First-principles data

VCr2C2 [Cmcm] by r²SCAN => density 6.18 g/cm³, energy above competing phases 78 meV/atom, states at Fermi level 0.60 per eV per atom
AgCuAl2S4 [Pc] by r²SCAN => net moment 0.00 μB per atom
Ca3ScPS3 [P4/mmm] by r²SCAN => density 2.77 g/cm³, energy above competing phases 77 meV/atom, cohesive energy 5.01 eV/atom
Cu3PdO3 [P4122] by r2SCAN+U+rVV10 => density 6.61 g/cm³, energy above competing phases 61 meV/atom
ScTi4Mn2 [I4/mmm], (110) surface plane by r²SCAN => work function 4.13 eV
Sc2AlN3 [Cmc2_1] by r²SCAN => net moment 0.00 μB per atom
SnGeS3 [Pnma], (001) surface plane by r2SCAN+rVV10 => ionization potential 5.83 eV
MgFeGeVO6 [P1] by r2SCAN+U => bulk modulus 178 GPa
Fe4CoPd3Al8 [I4/mmm] by r2SCAN+rVV10 => largest atomic moment 2.39 μB, magnetisation 0.14 T, size of the spin polarisation at Fermi level 7 %
Cu2Fe3S3 [I-4m2] by r²SCAN => density 5.32 g/cm³, energy above competing phases 345 meV/atom, cohesive energy 3.91 eV/atom, states at Fermi level 0.58 per eV per atom
Nb3Mn3ZnSi2 [P-62c] by r²SCAN => shear modulus 95 GPa, Young's modulus 236 GPa
VO(AsO4) (vanadyl arsenate) [Pnma], (101) surface plane by r²SCAN => ionization potential 7.52 eV
Hf5FePd14 [P4/m], j: 0.4, double counting: fixed, bands: pbesol, kelvin: 600 by PBEsol+DMFT at 600 K with J = 0.4 eV and a fixed double counting, paramagnetic => paramagnet's gap by DMFT 0.0 eV, mass enhancement by DMFT 1.76, electronic heat capacity coefficient γ by DMFT, per formula unit 53.0 mJ/(mol K²), paramagnet's largest lasting local moment along one axis by DMFT 0.98 μB, largest instantaneous local moment along one axis by DMFT 1.75 μB
OsGa2 [I4/mmm] by r2SCAN+rVV10 => bulk modulus 211 GPa
Ni3NbO6 [P2_1/c] by r2SCAN+U => energy of formation -1.76 eV per atom
ZnMoO4 (zinc molybdenum oxide) [P2/c] by r²SCAN => net moment 0.00 μB per atom